First-principles data

N12 gives CuLi₁₄MnO₉ (No. 143) a DOS near E_F (about ±0.4 eV) of 0.408 states/eV per atom, a spin polarization near E_F of 20.08 % and a maximum atom-resolved spin moment of 3.634 μB.
r2SCAN+rVV10 gives a neutral vacant N site (site 4 of 4) in C₂Hf₅N₄V (No. 156) (48-atom cell) a DOS near E_F (about ±0.4 eV) of 0.293 states/eV per atom.
DFT (LDA) predicts that AlAsGa₃N₃ (No. 6) has a DOS near E_F (about ±0.4 eV) of 0.051 states/eV per atom.
DFT-r2SCAN predicts that Al₁₁RuY (No. 2) has a DOS near E_F (about ±0.4 eV) of 0.386 states/eV per atom.
DFT-PBEsol predicts that neutral interstitial N in Mo₃N₄Zr₃ (No. 155) (40-atom cell) has a DOS near E_F (about ±0.4 eV) of 0.491 states/eV per atom.
AM05 predicts that Ag on the Ni site (next to 3 Al and 9 Ni) in AlCuNi₂ (No. 166) (25% Ag) has a DOS near E_F (about ±0.4 eV) of 0.966 states/eV per atom, a spin polarization near E_F of -11.58 %, a total magnetic moment per cell of 0.359 μB and a maximum atom-resolved spin moment of 0.312 μB.
DFT-PBEsol gives neutral interstitial Se in S₄Sc₈Se₃ (No. 12) (30-atom cell) a DOS near E_F (about ±0.4 eV) of 0.488 states/eV per atom.
DFT-HSE06 gives a neutral vacant N site (site 1 of 2) in Hf₅N₆Sc (No. 12) (36-atom cell) a DOS near E_F (about ±0.4 eV) of 0.252 states/eV per atom.
SCAN+rVV10 predicts that 1T-PdSe₂ has a DOS near E_F (about ±0.4 eV) of 0.352 states/eV per atom.
DFT-r2SCAN predicts that Fe₂GeSi (No. 123) (remark: doubtful: the average over energy may be far from the value at the Fermi level itself, and can even change the other way) has a DOS near E_F (about ±0.4 eV) of 0.369 states/eV per atom.
DFT-PBEsol predicts that F₆HgLiRb (No. 149) has a DOS near E_F (about ±0.4 eV) of 0.608 states/eV per atom.
DFT-r2SCAN gives Li substituting for Cu (site 2 of 3) in Ca2MgCu4Ga3 (C222) (1 in 12) a DOS near E_F (about ±0.4 eV) of 0.448 states/eV per atom.